Relaxed structures from a DFT study of Au on Si's site at the perfect 60° dislocation in Si (Fd-3m)

They can include metastable forms and reference structures, such as a clean host or a free molecule. Learned potentials proposed many of the starting structures, and made any amorphous part.

The defect in the dipole's cell (AuSi575, net moment 1 μB), relaxed in r2SCAN:
576
Lattice="18.2425 -18.9558 -1.0481 21.6862 18.9558 0.6063 0 0 15.3992" pbc="T T T"
Si 17.627 -2.763 -0.058
Si 23.807 -0.424 -0.148
Si 25.94 0.416 -0.128
Si 19.816 -16.199 -0.004
Si 15.441 -15.434 0.033
Si 22.104 -15.401 0.014
Si 15.477 -3.6 0.005
Si 22.099 -3.571 -0.024
Si 24.306 -2.755 0.003
Si 15.622 -13.085 0.115
Si 22.27 -13.033 0.065
Si 17.831 -12.254 0.075
Si 24.545 -12.27 0.11
Si 17.882 -9.895 0.098
Si 24.593 -9.875 0.109
Si 20.094 -9.091 0.078
Si 13.496 -6.838 0.137
Si 20.043 -6.728 0.05
Si 26.843 -6.647 0.13
Si 15.638 -5.954 0.082
Si 22.254 -5.934 0.054
Si 11.298 -3.183 0.138
Si 13.531 -9.157 0.162
Si 26.849 -9.074 0.171
Si 29.095 -5.754 0.197
Si 29.096 -3.298 0.16
Si 11.331 -9.891 0.326
Si 10.894 -0.934 0.328
Si 31.538 -2.634 0.355
Si 9.126 -6.151 0.469
Si 38.791 -0.425 0.502
Si 32.239 -0.33 0.456
Si 34.504 0.397 0.515
Si 6.913 -6.801 0.586
Si 9.143 -3.864 0.579
Si 4.991 -2.746 0.748
Si 34.893 2.74 0.681
Si 30.747 3.82 0.848
Si 33.009 6.758 0.86
Si 5.435 -0.41 0.962
Si 7.711 0.31 1.034
Si 1.141 0.414 0.964
Si 30.795 6.105 0.977
Si 8.401 2.62 1.131
Si 28.597 9.845 1.114
Si 29.051 0.853 1.324
Si 10.846 3.29 1.344
Si 10.842 5.744 1.299
Si 26.452 6.771 1.298
Si 13.087 9.061 1.32
Si 26.403 9.101 1.286
Si 24.302 13.069 1.341
Si 28.622 3.108 1.413
Si 17.679 5.91 1.44
Si 24.294 5.927 1.401
Si 13.096 6.634 1.365
Si 19.89 6.708 1.438
Si 19.838 9.071 1.403
Si 15.344 9.861 1.377
Si 22.048 9.877 1.376
Si 22.096 12.236 1.392
Si 15.389 12.257 1.373
Si 17.664 13.02 1.411
Si 24.458 15.42 1.411
Si 15.628 2.724 1.502
Si 17.837 3.545 1.525
Si 24.413 3.576 1.539
Si 17.829 15.389 1.457
Si 20.116 16.188 1.469
Si 22.275 2.738 1.58
Si 13.977 -0.458 1.676
Si 20.531 -0.42 1.745
Si 16.117 0.387 1.67
Si 27.152 -0.321 1.833
Si 22.704 0.398 1.764
Si 16.498 -16.236 1.939
Si 18.741 -15.399 1.927
Si 18.753 -3.572 1.885
Si 14.377 -2.809 1.925
Si 20.937 -2.767 1.879
Si 18.921 -13.04 1.989
Si 21.162 -12.24 1.99
Si 21.214 -9.874 2.002
Si 16.791 -9.1 2.028
Si 23.453 -9.086 2.024
Si 16.734 -6.747 2.008
Si 23.414 -6.707 1.991
Si 18.919 -5.932 1.967
Si 25.649 -5.893 2.033
Si 12.365 -3.909 2.042
Si 25.535 -3.512 1.96
Si 27.775 -2.627 2.027
Si 14.571 -12.264 2.051
Si 14.607 -9.927 2.083
Si 27.974 -9.921 2.115
Si 30.229 -6.619 2.144
Si 12.434 -6.192 2.115
Si 32.52 -5.883 2.247
Si 10.233 -9.166 2.29
Si 32.642 -3.497 2.283
Si 34.988 -2.761 2.344
Si 31.209 0.686 2.305
Si 10.228 -6.866 2.356
Si 35.506 -0.43 2.434
Si 37.77 0.379 2.448
Si 5.867 -5.97 2.535
Si 8.126 -2.954 2.539
Si 5.94 -3.641 2.637
Si 33.947 3.614 2.646
Si 31.744 2.935 2.712
Si 10.848 -0.898 2.773
Si 34.051 5.942 2.754
Si 2.187 -0.395 2.889
Si 4.476 0.407 2.929
Si 8.569 -0.671 2.953
Si 4.951 2.744 2.986
Si 29.709 6.823 2.952
Si 29.694 9.126 3.017
Si 7.298 3.466 3.056
Si 7.419 5.857 3.092
Si 27.544 6.045 3.232
Si 9.708 6.599 3.2
Si 11.962 9.902 3.227
Si 25.313 9.922 3.205
Si 25.347 12.252 3.244
Si 12.155 2.624 3.326
Si 14.288 5.877 3.312
Si 23.192 6.727 3.323
Si 16.483 9.07 3.312
Si 23.137 9.081 3.294
Si 18.722 9.858 3.327
Si 18.773 12.227 3.333
Si 21.013 13.029 3.327
Si 14.404 3.494 3.394
Si 27.632 3.725 3.408
Si 21.007 5.915 3.371
Si 16.523 6.69 3.352
Si 21.189 15.39 3.382
Si 23.432 16.224 3.362
Si 12.692 0.305 3.504
Si 18.981 2.746 3.484
Si 25.549 2.79 3.459
Si 21.157 3.557 3.48
Si 17.221 -0.425 3.64
Si 19.382 0.399 3.641
Si 23.905 -0.398 3.717
Si 26.065 0.479 3.742
Si 19.814 -16.197 3.842
Si 22.105 -3.559 3.826
Si 17.634 -2.768 3.8
Si 15.466 -15.433 3.881
Si 22.098 -15.395 3.861
Si 22.267 -13.03 3.913
Si 17.837 -12.253 3.924
Si 17.886 -9.892 3.947
Si 20.098 -9.087 3.926
Si 20.047 -6.722 3.897
Si 15.639 -5.957 3.938
Si 22.26 -5.926 3.902
Si 15.488 -3.603 3.851
Si 11.223 -2.999 3.852
Si 24.319 -2.745 3.855
Si 15.628 -13.079 3.956
Si 24.542 -12.268 3.957
Si 24.59 -9.876 3.958
Si 13.542 -9.183 4.042
Si 26.847 -9.078 4.021
Si 13.511 -6.873 4.042
Si 26.837 -6.654 3.98
Si 29.089 -5.767 4.043
Si 29.079 -3.319 4
Si 11.336 -9.905 4.182
Si 31.51 -2.65 4.193
Si 32.087 -0.32 4.232
Si 9.137 -6.095 4.308
Si 34.419 0.403 4.329
Si 6.923 -6.754 4.432
Si 9.137 -3.797 4.405
Si 38.808 -0.431 4.359
Si 34.926 2.731 4.533
Si 5.016 -2.748 4.61
Si 30.799 3.781 4.72
Si 33.013 6.742 4.715
Si 1.134 0.417 4.81
Si 30.8 6.08 4.834
Si 5.534 -0.422 4.851
Si 7.879 0.29 4.97
Si 8.432 2.626 4.991
Si 28.599 9.894 4.965
Si 26.419 6.87 5.113
Si 26.392 9.178 5.116
Si 10.859 3.298 5.202
Si 10.848 5.748 5.154
Si 24.296 5.945 5.246
Si 13.099 6.636 5.217
Si 13.089 9.061 5.172
Si 15.346 9.857 5.229
Si 22.05 9.879 5.226
Si 15.394 12.249 5.226
Si 22.098 12.24 5.243
Si 24.307 13.068 5.192
Si 28.726 2.982 5.328
Si 17.676 5.909 5.293
Si 19.889 6.707 5.292
Si 19.838 9.073 5.255
Si 17.667 13.014 5.262
Si 17.837 15.38 5.308
Si 24.472 15.421 5.269
Si 20.118 16.184 5.318
Si 15.617 2.727 5.359
Si 22.3 2.754 5.412
Si 17.832 3.542 5.391
Si 24.445 3.591 5.366
Si 13.846 -0.501 5.501
Si 16.013 0.378 5.509
Si 20.547 -0.414 5.578
Si 22.707 0.41 5.583
Si 18.761 -3.571 5.739
Si 20.943 -2.762 5.73
Si 27.242 -0.321 5.718
Si 16.512 -16.236 5.79
Si 18.752 -15.402 5.781
Si 18.923 -13.042 5.842
Si 21.163 -12.241 5.842
Si 23.415 -6.706 5.842
Si 18.93 -5.93 5.819
Si 12.294 -3.735 5.806
Si 25.539 -3.509 5.811
Si 14.381 -2.809 5.764
Si 14.596 -12.274 5.907
Si 14.63 -9.948 5.943
Si 21.214 -9.873 5.854
Si 16.801 -9.094 5.88
Si 23.453 -9.086 5.875
Si 16.746 -6.74 5.859
Si 12.389 -6.06 5.931
Si 25.65 -5.892 5.884
Si 27.787 -2.64 5.878
Si 27.974 -9.918 5.966
Si 30.229 -6.616 5.994
Si 10.242 -9.139 6.129
Si 32.52 -5.879 6.092
Si 32.643 -3.491 6.123
Si 10.223 -6.837 6.195
Si 34.988 -2.762 6.186
Si 35.473 -0.426 6.247
Si 31.371 0.649 6.227
Si 37.757 0.382 6.281
Si 5.882 -5.95 6.394
Si 8.188 -2.947 6.413
Si 29.092 0.888 6.417
Si 5.984 -3.622 6.503
Si 34.014 3.625 6.503
Si 31.831 2.936 6.57
Si 34.076 5.952 6.607
Si 2.167 -0.395 6.723
Si 4.437 0.415 6.741
Si 4.945 2.747 6.829
Si 29.712 6.859 6.784
Si 8.771 -0.723 6.911
Si 7.295 3.479 6.897
Si 7.416 5.865 6.938
Si 29.703 9.158 6.855
Si 27.506 6.192 7.032
Si 9.707 6.604 7.049
Si 27.58 3.911 7.11
Si 23.143 9.089 7.146
Si 11.963 9.905 7.077
Si 25.319 9.937 7.066
Si 25.359 12.267 7.101
Si 12.153 2.595 7.186
Si 14.394 3.485 7.249
Si 14.284 5.87 7.165
Si 21.019 5.918 7.223
Si 16.52 6.687 7.204
Si 23.201 6.734 7.176
Si 16.481 9.067 7.164
Si 18.72 9.858 7.179
Si 18.771 12.226 7.187
Si 21.011 13.027 7.178
Si 21.182 15.387 7.234
Si 23.42 16.222 7.208
Si 19.018 2.752 7.337
Si 25.576 2.803 7.287
Si 21.208 3.56 7.337
Si 12.755 0.281 7.429
Si 17.226 -0.415 7.458
Si 23.829 -0.396 7.546
Si 19.403 0.403 7.476
Si 25.967 0.451 7.549
Si 17.631 -2.758 7.644
Si 19.816 -16.201 7.701
Si 15.493 -15.435 7.742
Si 22.103 -15.403 7.716
Si 15.481 -3.593 7.707
Si 22.109 -3.557 7.676
Si 24.317 -2.735 7.701
Si 15.636 -13.083 7.817
Si 22.27 -13.034 7.766
Si 24.545 -12.271 7.811
Si 17.841 -12.25 7.777
Si 17.888 -9.89 7.799
Si 24.592 -9.875 7.81
Si 20.1 -9.084 7.779
Si 13.503 -6.827 7.836
Si 20.049 -6.721 7.751
Si 26.842 -6.647 7.83
Si 15.644 -5.946 7.782
Si 22.261 -5.923 7.754
Si 11.301 -3.175 7.838
Si 13.544 -9.145 7.861
Si 26.849 -9.074 7.872
Si 29.096 -5.758 7.895
Si 29.096 -3.304 7.853
Si 11.345 -9.871 8.024
Si 31.54 -2.644 8.045
Si 10.894 -0.927 8.029
Si 32.23 -0.34 8.14
Si 9.13 -6.136 8.17
Si 38.791 -0.425 8.211
Si 34.505 0.391 8.208
Si 6.915 -6.771 8.289
Si 9.146 -3.852 8.28
Si 4.991 -2.746 8.449
Si 34.967 2.725 8.389
Si 30.823 3.856 8.507
Si 33.03 6.78 8.552
Si 5.434 -0.411 8.663
Si 7.709 0.31 8.734
Si 1.142 0.411 8.669
Si 30.817 6.141 8.666
Si 8.398 2.62 8.831
Si 28.598 9.882 8.817
Si 29.047 0.948 8.86
Si 28.673 3.209 8.992
Si 10.842 3.29 9.045
Si 10.841 5.743 9
Si 26.423 6.872 8.984
Si 13.087 9.061 9.022
Si 26.391 9.177 8.983
Si 24.303 13.068 9.045
Si 17.68 5.913 9.141
Si 24.305 5.946 9.101
Si 13.095 6.635 9.066
Si 19.892 6.71 9.14
Si 19.838 9.073 9.104
Si 15.344 9.86 9.079
Si 22.049 9.879 9.077
Si 22.097 12.238 9.093
Si 15.391 12.254 9.076
Si 17.665 13.02 9.114
Si 24.458 15.42 9.114
Si 15.628 2.727 9.205
Si 17.837 3.548 9.23
Si 24.532 3.6 9.235
Si 17.83 15.388 9.162
Si 20.116 16.187 9.171
Si 22.366 2.762 9.283
Si 13.978 -0.454 9.378
Si 20.556 -0.403 9.447
Si 16.117 0.39 9.373
Si 27.203 -0.275 9.493
Si 22.737 0.416 9.467
Si 18.75 -15.399 9.638
Si 18.763 -3.562 9.586
Si 14.38 -2.803 9.626
Si 20.949 -2.753 9.58
Si 16.511 -16.238 9.659
Si 18.925 -13.038 9.693
Si 14.579 -12.257 9.75
Si 21.165 -12.236 9.692
Si 21.219 -9.868 9.704
Si 16.796 -9.094 9.73
Si 23.457 -9.077 9.724
Si 16.74 -6.741 9.708
Si 23.423 -6.695 9.691
Si 18.925 -5.923 9.668
Si 25.657 -5.876 9.732
Si 12.368 -3.9 9.742
Si 25.552 -3.488 9.657
Si 27.793 -2.596 9.716
Si 14.611 -9.922 9.784
Si 27.973 -9.92 9.816
Si 30.228 -6.616 9.846
Si 12.442 -6.181 9.814
Si 32.518 -5.88 9.949
Si 31.172 0.703 9.949
Si 10.248 -9.142 9.986
Si 32.636 -3.493 9.985
Si 34.983 -2.76 10.046
Si 10.237 -6.846 10.056
Si 35.485 -0.427 10.141
Si 5.866 -5.964 10.243
Si 8.126 -2.951 10.242
Si 37.759 0.38 10.153
Si 5.939 -3.637 10.342
Si 31.807 2.923 10.338
Si 33.997 3.624 10.325
Si 34.06 5.949 10.446
Si 10.847 -0.897 10.475
Si 2.188 -0.397 10.594
Si 4.477 0.405 10.632
Si 29.73 6.878 10.633
Si 8.568 -0.669 10.655
Si 4.95 2.743 10.689
Si 29.711 9.17 10.713
Si 7.297 3.465 10.758
Si 7.418 5.856 10.793
Si 27.543 6.168 10.885
Si 9.708 6.599 10.901
Si 11.962 9.904 10.928
Si 25.312 9.93 10.927
Si 12.152 2.624 11.025
Si 27.797 3.898 11.01
Si 14.288 5.877 11.012
Si 23.195 6.729 11.025
Si 16.483 9.071 11.014
Si 23.138 9.083 10.996
Si 18.722 9.859 11.029
Si 18.773 12.227 11.036
Si 25.346 12.258 10.957
Si 21.014 13.029 11.029
Si 14.399 3.494 11.092
Si 21.012 5.917 11.071
Si 16.523 6.691 11.052
Si 21.189 15.389 11.085
Si 23.433 16.221 11.067
Si 12.69 0.305 11.205
Si 19.004 2.747 11.174
Si 25.719 2.854 11.188
Si 21.189 3.559 11.166
Si 17.226 -0.424 11.339
Si 19.39 0.4 11.339
Si 23.966 -0.359 11.415
Si 26.146 0.526 11.436
Si 22.124 -3.539 11.525
Si 17.635 -2.769 11.5
Si 19.816 -16.196 11.551
Si 15.449 -15.433 11.59
Si 22.1 -15.394 11.565
Si 22.269 -13.028 11.615
Si 17.835 -12.251 11.626
Si 17.888 -9.889 11.647
Si 20.101 -9.08 11.626
Si 20.055 -6.713 11.597
Si 15.635 -5.963 11.638
Si 22.27 -5.91 11.602
Si 15.487 -3.606 11.551
Si 11.222 -2.999 11.553
Si 24.343 -2.716 11.554
Si 15.623 -13.078 11.658
Si 24.543 -12.266 11.658
Si 24.592 -9.872 11.658
Si 13.529 -9.197 11.741
Si 26.848 -9.073 11.721
Si 13.505 -6.883 11.741
Si 26.84 -6.647 11.679
Si 29.088 -5.756 11.743
Si 29.08 -3.303 11.698
Si 11.319 -9.926 11.876
Si 31.498 -2.635 11.89
Si 32.022 -0.292 11.92
Si 9.137 -6.096 12.011
Si 34.374 0.415 12.028
Si 6.923 -6.758 12.137
Si 9.137 -3.798 12.107
Si 38.801 -0.431 12.061
Si 34.899 2.739 12.245
Si 5.016 -2.748 12.315
Si 30.736 3.71 12.254
Si 32.986 6.714 12.402
Si 1.13 0.419 12.511
Si 30.767 6.018 12.496
Si 5.536 -0.423 12.553
Si 7.88 0.289 12.672
Si 8.433 2.625 12.691
Si 28.601 9.89 12.67
Si 26.434 6.842 12.835
Si 26.4 9.157 12.831
Si 10.858 3.298 12.903
Si 10.848 5.748 12.853
Si 24.301 5.943 12.947
Si 13.099 6.637 12.917
Si 13.088 9.062 12.872
Si 15.345 9.86 12.93
Si 22.05 9.877 12.928
Si 22.098 12.238 12.945
Si 15.392 12.252 12.927
Si 24.309 13.063 12.905
Au 28.627 2.871 13.008
Si 17.676 5.907 12.991
Si 19.889 6.705 12.991
Si 19.838 9.071 12.955
Si 17.665 13.016 12.963
Si 17.832 15.382 13.01
Si 24.473 15.418 12.976
Si 20.115 16.184 13.019
Si 15.617 2.723 13.05
Si 22.329 2.756 13.095
Si 17.834 3.539 13.076
Si 24.482 3.591 13.053
Si 13.845 -0.506 13.198
Si 16.012 0.374 13.205
Si 20.56 -0.412 13.272
Si 22.726 0.411 13.276
Si 18.763 -3.571 13.436
Si 20.947 -2.76 13.428
Si 16.496 -16.233 13.496
Si 18.741 -15.4 13.484
Si 18.92 -13.04 13.542
Si 21.162 -12.239 13.542
Si 23.42 -6.698 13.541
Si 18.929 -5.93 13.518
Si 12.29 -3.747 13.505
Si 25.552 -3.49 13.513
Si 14.376 -2.816 13.463
Si 27.273 -0.272 13.453
Si 14.579 -12.277 13.604
Si 14.622 -9.952 13.642
Si 21.216 -9.87 13.553
Si 16.795 -9.097 13.579
Si 23.456 -9.08 13.573
Si 16.745 -6.742 13.558
Si 12.38 -6.074 13.63
Si 25.657 -5.879 13.584
Si 27.803 -2.609 13.584
Si 27.974 -9.916 13.665
Si 30.227 -6.61 13.693
Si 10.226 -9.168 13.827
Si 32.516 -5.868 13.791
Si 32.635 -3.476 13.823
Si 10.214 -6.86 13.893
Si 34.982 -2.754 13.885
Si 35.452 -0.416 13.941
Si 37.742 0.385 13.978
Si 31.347 0.646 13.954
Si 5.883 -5.958 14.098
Si 8.187 -2.95 14.115
Si 5.984 -3.628 14.206
Si 31.691 2.948 14.232
Si 33.915 3.637 14.185
Si 29.101 0.874 14.346
Si 34.053 5.953 14.305
Si 2.167 -0.394 14.421
Si 4.437 0.417 14.44
Si 4.95 2.748 14.529
Si 29.7 6.789 14.472
Si 29.691 9.101 14.548
Si 8.771 -0.726 14.612
Si 7.298 3.48 14.598
Si 7.418 5.867 14.637
Si 27.517 6.046 14.724
Si 9.708 6.606 14.749
Si 23.144 9.083 14.846
Si 11.962 9.909 14.776
Si 25.328 9.909 14.781
Si 25.364 12.247 14.81
Si 12.155 2.592 14.883
Si 14.396 3.483 14.944
Si 27.494 3.74 14.923
Si 14.284 5.868 14.864
Si 21.017 5.913 14.921
Si 16.519 6.685 14.902
Si 23.201 6.729 14.876
Si 16.481 9.066 14.863
Si 18.718 9.856 14.878
Si 18.77 12.224 14.885
Si 21.009 13.025 14.878
Si 21.181 15.386 14.932
Si 23.418 16.224 14.907
Si 19.007 2.747 15.021
Si 25.463 2.746 15.031
Si 21.194 3.553 15.013
Si 12.755 0.277 15.127
Si 17.223 -0.42 15.152
Si 19.401 0.398 15.166
